DFT results

At the r2SCAN meta-GGA level, BGaIr2 in Cmcm (remark: elastically unstable) shows a single-crystal elastic constant C44 of -10.1 GPa, a single-crystal elastic constant C55 of 72.9 GPa and a single-crystal elastic constant C66 of 29.4 GPa.